DFT results

H2 adsorbed on the I-precovered (6.0 nm⁻²), Al/Sc-terminated Al3Sc(111) surface, surface cell area 1.16 nm² by optB88-vdW//rev-vdW-DF2 (remark: a rough estimate, and no saddle) -> adlayer penetration energy, referenced to the gas-phase molecule 0.33 eV
Pt(CH3)2(CO)2/PtSi(011) (b < a < c setting, Si-terminated) with 5.7 I/nm² preadsorbed, surface cell area 1.58 nm² by RPBE//rev-vdW-DF2 (remark: a rough estimate, and no saddle) -> adlayer penetration energy, referenced to the gas-phase molecule 2.20 eV
H2 on CO/Mo(110) at a precoverage of 12.5 CO/nm², surface cell area 1.12 nm² by r²SCAN+rVV10//rev-vdW-DF2 (remark: a rough estimate, and no saddle) -> adlayer penetration energy, referenced to the gas-phase molecule 1.10 eV
H2 adsorbed on Ru(0001) already carrying 11.8 F adatoms per square nanometre, surface cell area 1.02 nm² by RPBE//rev-vdW-DF2 (remark: a rough estimate, and no saddle) -> adlayer penetration energy, referenced to the gas-phase molecule 0.53 eV